crystal  space group  case  method  remark  result
coherently strained Al<sub>0.25</sub>Ga<sub>0.75</sub>N on GaN(0001)  -  Ga atom (bonded to 3 N at 1.96 to 2.06 Å and 1 Ga at 2.76 Å; 2.3 Å from the defect's centre; 0.9 Å into the GaN from the interface at the Ga face (0001) of GaN) at an N vacancy with added F (charge 0; 2.2 Å into the GaN from the interface at the Ga face (0001) of GaN) in a stack  r²SCAN ΔSCF on HSE06 geometries  atoms' shifts narrowly missed their lab check; one small model of the interface; the alloy is an ordered stand-in  Ga 2p BE shift vs. the same atom without the defect -0.33 eV
zinc-blende GaP  F-43m  N on P's site next to a vacancy of Ga, charge -3, atom: Ga with 1 N at 1.91 Å and 3 P at 2.42 Å, 1.9 Å from the defect  PBEsol ΔSCF on r²SCAN geometries  such values missed their lab check, which had only other elements; one k-point can split like atoms by about 0.3 eV  Ga 2p core-level shift relative to the perfect crystal -0.85 eV